Computed values

compound  symmetry  system  functional  E (small strain) [GPa]
Rh$_2$Si  Pnma, No. 62  Co$_2$Si-type, b < a < c, uniaxial tension along [100], all other stress components relaxed  r²SCAN  94